Calculated properties

GGA-PBE predicts that the (11-20) surface of delta-WN in P-6m2 (8.5 Å film) has a density of states within about 0.2 eV of the Fermi level of 0.527 states/eV per atom.
GGA-PBEsol gives Ta2BP in #166 a lattice constant a of 3.333 Å, a lattice constant c of 17.28 Å, a density of 12.10 g/cm³, a mean distance to the nearest neighbour of 2.338 Å and a shortest distance between two atoms of 2.265 Å.